amorphous SiO2 with 4.1 OH per nm², band of the bend of OH bonded to Si (mixed with the motion of the slab's own bonds; the 3rd highest in wavenumber of 3 such; one mode per cell) at the reacting site before the step O-H* + O-MoOCl3* → (O)2MoOCl2* + HCl (earlier: MoOCl4 binds at O-H and loses Cl as HCl), 1.5 nm² cell
functional: rev-vdW-DF2
remark: not checked against measurements; one small patch, and a learned potential made the glass
IR intensity per cell from the dynamic dipole normal to the surface: 0.6 km/mol

shorted capacitor of monoclinic (P21/c) Hf0.5Zr0.5O2 (001) between Ni(001) electrodes, 8 cation planes thick, ordered alloy, clamped to the polar phase's lattice, twofold axis a along the polar phase's long axis, fcc Ni strained to fit the film, abrupt single-domain model
functional: LDA on r2SCAN+rVV10 geometries
remark: not checked against measurements
electric field across the film thickness (magnitude): 0.0 MV/cm

clean m-HfO2(001), surface Hf atom (bonded to 6 O; 0.8 Å below the adsorbate-free surface's top heavy atom) beside intact adsorbed SiH4, surface coverage 0.95 nm⁻²
functional: r2SCAN on r2SCAN+rVV10 geometries
remark: the surface is metastable, as it has a lower form; at best metastable, as a reacted form is lower; a bond of the surface opens
net Bader charge of the hafnium atom in the ground state: 2.65 e
q_Bader(Hf) with the core hole (hole charge included): 2.79 e

HCHO on the TMM-covered Ru(0001) surface (2.9 TMM nm⁻²), 1.02 nm² cell, tmm: trimethylenemethane
functional: r2SCAN+rVV10//rev-vdW-DF2
remark: the same calculation in rev-vdW-DF2 missed its lab check on clean surfaces
chemisorption or physisorption energy (negative if bound): -1.35 eV
shift in adsorption energy vs. the clean surface (positive if weaker): 0.26 eV

monoclinic zirconium(IV) oxide (P21/c, monoclinic), Si–C complex (Si_Zr–C_O), charge +3, spin 1/2, on the O site with 3 Zr at a mean 2.09 Å, about C1 symmetry, nucleus: Zr with 6 O at 2.02 to 2.26 Å and 1 C at 2.73 Å, 2.73 Å from the atom with the most spin
functional: HSE06 hybrid DFT
remark: the isotropic part is numerically unsure by about 3 MHz; the isotropic part lacks core polarization
a_iso(⁹¹Zr): 14.9 MHz

diamond cubic Si (Fd-3m), Pt on Si's site next to S on Si's site, charge 0, spin 1, about C3v symmetry, nucleus: S with 3 Si at 2.32 Å and 1 Pt at 2.42 Å, part of the defect, 2.42 Å from the atom with the most spin
functional: HSE06 hybrid DFT
remark: the ground state is unsure; sensitive to the k-mesh
³³S nuclear quadrupole coupling constant: 16.5 MHz
η: 0.00
Voronoi spin population of the atom: 0.047 electrons
spin-up minus spin-down s occupation in the atom's PAW sphere: -0.002 electrons
p-projected spin magnetization within the atom's PAW sphere: -0.010 electrons
atomic d spin population ρd (PAW sphere): 0.012 electrons

bare W(110), Cl atom (bonded to 3 W of the surface; one of 2 alike) of reacted WCl6 (split into Cl4W (on W) and 2 × Cl (on W)), coverage 0.88 per nm²
functional: RPBE ΔSCF on r2SCAN+rVV10 geometries
remark: not checked against measurements; other products may be lower
Cl 2p3/2 binding energy shift relative to Cl bonded to W in gas-phase WCl6 (work function of the adsorbate-free surface added): -1.32 eV

the transition state of the gas-phase protolysis Ta(CH3)2Cl3 + HCl → Ta(CH3)Cl4 + CH4, singlet path
functional: ωB97X-D3(BJ)
H···C separation in the nascent bond: 1.59 Å
Mayer bond order (MBO) of the H–C bond being formed: 0.20

N(CH3)2-precovered (2.7 nm⁻²), Si-terminated CoSi2(111) with adsorbed Co(CO)4, cell cross-section 1.12 nm^2
functional: rev-vdW-DF2
remark: this method missed its lab check on clean surfaces
chemisorption or physisorption energy (negative if bound): -1.98 eV
shift in adsorption energy vs. the clean surface (positive if weaker): -0.09 eV

wurtzite-structure Al0.67Sc0.33N containing 2.08 at.% magnesium and 2.08 at.% silicon relative to total cations, zero pressure, single Al30Sc16SiMgN48 SQS realization, uniform (no nucleation or domain walls) switching through the layered hexagonal structure
functional: HSE06 on r2SCAN+rVV10 geometries
theoretical band gap (at the transition state): 3.0 eV

one hydrogen atom at an oxygen vacancy site in amorphous InGaZnO4 with a low density of 5.24 g/cm³, site average
functional: HSE06 (relaxed in HSE06) + transition-state theory with r2SCAN prefactors
remark: a learned potential made the glass; not checked against measurements
lg(k/s⁻¹) for the lowest-barrier H jump from metal to metal at 250 °C in charge state +1: 0.8

HfZrO4 (Pc), Ta on Hf's site, polar orthorhombic phase, Hf and Zr in alternate (001) planes, charge -1, spin 1, about C1 symmetry, nucleus: Hf with 7 O at 2.05 to 2.27 Å, 3.53 Å from the atom with the most spin
functional: r2SCAN on HSE06 geometries
remark: hardly checked against measurements for such a metal; the isotropic part lacks core polarization
¹⁷⁷Hf isotropic hyperfine parameter a_iso: 5.10 MHz
¹⁷⁷Hf dipolar HFC A_dip (A∥ = A_iso + 2A_dip): 0.22 MHz

GaN(10-10), with one OH on each top Ga and one H on each top N, after replacing 6.1 OH per nm² by F, reaction OH(surface) + 1/2 F2(g) → F(surface) + 1/2 O2(g) + 1/2 H2(g), 0.99 nm² cell
functional: rev-vdW-DF2//r2SCAN+rVV10
remark: not checked against measurements
coverage-averaged reaction energy, 0 → this coverage: -0.51 eV

amorphous In-Ga-O with In:Ga = 1:5, In atom (bonded to 5 O at 2.04 to 2.28 Å), sample 3, generated by quenching, no defect introduced
functional: r2SCAN meta-GGA
remark: such values missed their lab check, which had only other elements; a learned potential made the glass; the sign means little, as η is near 1
¹¹⁵In NQCC (C_Q): -270 MHz
quadrupole asymmetry parameter η: 0.97

cubic zinc monosulfide, Al–Ag complex (Al_Zn–Ag_Zn), lowest-energy structure taken separately for each charge
functional: DD-r2SCAN
remark: not checked against measurements
ε(+/0) − Ev: 0.44 eV
shift per unit pressure of the (+1/0) defect level measured from the valence band edge, ET − EV: -7 meV/GPa
pressure coefficient of EC − ε(+1/0): 69 meV/GPa

reaction AlH3(N(CH3)3)* → AlH2(N(CH3)3)* + H* on Ir(111) precovered with 1.9 hfac per nm², 1.61 nm² cell, hfac: hexafluoroacetylacetonate
functional: rev-vdW-DF2
remark: this method missed its lab check on clean surfaces' barriers
apparent activation energy relative to the gas-phase reactant: -4.74 eV

a-Si3N4 (4.3 F nm⁻², 4.3 NH nm⁻²), etch step ClF3(g) → ClF2 (on a further N) + F (on the site's own Si), with none of the surface's bonds parted (the first reaction of ClF3 near the Si-N back bond of (*N)SiF3; once the site has reacted with 2 HF), site Si initially bonded to F (1.57 Å), F (1.58 Å), F (1.58 Å) and N (1.67 Å), 1.16 nm² cell
functional: RPBE//r2SCAN+rVV10
remark: not checked against measurements; one patch of a glass that a learned potential made; one site of one small amorphous model; the surface is metastable, as it has a lower form
adsorption energy ΔE_ads of the unreacted species (more negative = more strongly bound): -0.38 eV

aqueous [Ce(C2H3O3)(H2O)7]²⁺ ion, dodecahedral, doublet, ligand bound by 1 carboxyl O, protonated at alcohol O; ligand, in any protonation state: glycolate
functional: ωB97M-V/SMD//B3LYP-D4 with no outer waters
IAO charge on Ce: 1.54 e
intrinsic atomic orbital charge on the glycolate ligand: -0.64 e
average intrinsic atomic orbital (IAO) charge per coordinated water molecule: 0.16 e
partial charge on the most positive H atom from intrinsic atomic orbital analysis: 0.431 e
spin population at the Ce center: 1.01

clean Rh(111), band of the antisymmetric C-H stretch of CH3 bonded to Al and Rh (2 modes per cell) at the reacting site after the step AlMe3 → AlMe2* + Me*, supercell cross-section 1.0 nm²
functional: r2SCAN+rVV10
remark: such values missed their lab check in r2SCAN+rVV10; the product may have lower forms
ω_harm (lowest mode of the band): 3004 cm-1
highest harmonic normal-mode frequency within the band: 3038 cm-1

gold (Fm-3m, cubic), Ni dissolved
functional: RPBE on r2SCAN geometries
remark: the same calculation in r2SCAN missed its lab check on differences between solutes
activation energy for vacancy-mediated diffusion at equilibrium, referenced to the most stable site: 1.02 eV

a Si vacancy with added 2 H near the interface of nitrided SiO2 on 4H-SiC(11-20), 2.2 Å into the 4H-SiC from interface 1
functional: r2SCAN meta-GGA
remark: one site in one model; the defect moves or rebonds away from this site; includes a wider rearrangement of the stack; not checked against measurements
reaction energy of defect passivation against molecular H2, with the Fermi level half the band gap above the 4H-SiC valence band edge (positive if endothermic, negative if exothermic): -3.38 eV

gaseous Ti(OMe)4(OH2), name: aquatetramethoxotitanium
functional: binary-encounter-Bethe (BEB) theory on G0W0 levels//ωB97X-D3(BJ)
remark: not checked against measurements
total ionization cross section at an incident electron energy of 10 eV: 0.0199 Å²
total ionization cross section at an incident electron energy of 12 eV: 0.997 Å²
total ionization cross section at an incident electron energy of 15 eV: 3.12 Å²
total ionization cross section at an incident electron energy of 20 eV: 8.61 Å²
total ionization cross section at an incident electron energy of 30 eV: 16.7 Å²
total ionization cross section at an incident electron energy of 50 eV: 24.1 Å²

amorphous Al2O3 with 7.2 F per nm², surface Al atom (bonded to 2 F and 2 O, and to F of the adsorbate; 1.0 Å below the adsorbate-free surface's top heavy atom) beside reacted F2 (split into 2 × F (on Al)), coverage 0.90 per nm²
functional: r2SCAN ΔSCF on r2SCAN+rVV10 geometries
remark: its lab check passed, but had no case like this; one small patch, and a learned potential made the glass; the surface is metastable, as it has a lower form; its calibration, in a metal, may not carry over; other products may be lower
BE(Al 2p3/2) relative to E_vac of the surface prior to adsorption (single-line experimental calibration): 81.54 eV

diamond(100)(2×1) with a single H on every dimer atom, etch step (*C)2(*CH)CH + HF(g) + HF(g) → (*C)2(*CH)CF + HF(g) + H2(g) (HF replacing H, with a second HF as the proton's relay), supercell cross-section 1.01 nm²
functional: RPBE//r2SCAN+rVV10
remark: r2SCAN+rVV10 missed its lab check on barriers; the saddle may be that of another motion
E(TS) − E(adsorbed reactants): 3.14 eV
barrier height relative to the separated reactants: 3.01 eV
reverse barrier from the adsorbed products: 2.31 eV

TaCl5/Si-terminated TaSi2(10-12) with an H precoverage of 13.8 nm⁻², cell cross-section 1.53 nm^2
functional: RPBE//rev-vdW-DF2
remark: the same calculation in rev-vdW-DF2 missed its lab check on clean surfaces
chemisorption or physisorption energy (negative if bound): 0.15 eV

wurtzite aluminium nitride, Li–Ge complex (Li_Al–Ge_Al), charge +1, spin 1, about C1 symmetry, nucleus: Ge with 4 N at 1.82 to 1.89 Å, part of the defect, 5.01 Å from the atom with the most spin
functional: HSE06 hybrid DFT
remark: the ground state is unsure
nuclear quadrupole coupling constant CQ of ⁷³Ge: 23.6 MHz
η: 0.47
Voronoi spin population of the atom: 0.000 electrons

PF2O(ads) → PFO(ads) + F(ads) on the Pt(111) surface
functional: r2SCAN+rVV10//rev-vdW-DF2
remark: the same calculation in rev-vdW-DF2 missed its lab check
barrier height from the adsorbed reactant to the transition state: 1.64 eV

decomposition of *HCOOH to *HCO and *OH on (CH3)3CN-modified Mo(110) ((CH3)3CN coverage 2.9 nm⁻²), cell cross-section 1.75 nm^2
functional: r2SCAN+rVV10//rev-vdW-DF2
remark: not checked against measurements
reaction energy at infinite separation of the adsorbed species: -1.49 eV

amorphous Ga-Zn-O with Ga:Zn = 1:2, O atom (bonded to 4 Zn; 2.86 Å from the defect) at interstitial H (charge -1; as a hydroxyl; nearest metals Zn at 2.4 Å, Zn at 2.4 Å, Ga at 2.5 Å, Zn at 2.9 Å and Zn at 3.1 Å)
functional: LAK on r2SCAN geometries
remark: such values missed their lab check; a learned potential made the glass; metals trap two of the electrons, and in HSE06 such forms are almost never as stable as charge +1; includes a lasting rearrangement of the glass
nuclear quadrupole coupling constant C_Q of ¹⁷O: -1.25 MHz

ditantalum carbide (P-3m1, trigonal), F interstitial, minimum-energy position, CN = 4 (F–Ta), via dissociation of HF into dissolved F and free H2
functional: r2SCAN meta-GGA
remark: not checked against measurements
dissolution energy neglecting zero-point vibrations: 1.84 eV
E_sol (with ZPE): 1.83 eV

a-InGaZnO (In:Ga:Zn = 2:1:1), O atom (bonded to 1 In and 2 Ga; 2.80 Å from the defect) at an O vacancy with one H 3.1 Å away (charge -1; as H on metal; the missing O was bonded to 1 Ga and 2 Zn; the metals nearest to the vacant site are Zn at 1.6 Å, Ga at 1.6 Å, Zn at 2.2 Å, Zn at 2.6 Å and In at 3.3 Å)
functional: HSE06 on r2SCAN geometries
remark: such values missed their lab check; a learned potential made the glass; the structure isn't a minimum in HSE06; it may ionize in a larger cell; metals trap two of the electrons, and in HSE06 such forms are almost never as stable as charge +1
nuclear quadrupole coupling constant C_Q of ¹⁷O: 5.53 MHz

exchange reaction SiHCl(CH2CH3)2(g) + Zn(C2H5)2(g) → SiH(CH2CH3)3(g) + Zn(C2H5)Cl(g)
functional: ωB97M-V//ωB97X-D3(BJ)
remark: not checked against measurements
activation enthalpy at 298 K relative to the separated reactants on the singlet surface: 96.7 kJ/mol